Computed values

BaSrTiSnO6 [Pmm2] was studied in LDA (remark: doubtful), where its direction-averaged hole mass mh (harmonic mean) equals 1.077 m_e.
Within PBE+D3(BJ), Sb2S2BrI [Pmn21] (remark: doubtful) is found to have a direction-averaged hole mass mh (harmonic mean) of 1.665 m_e.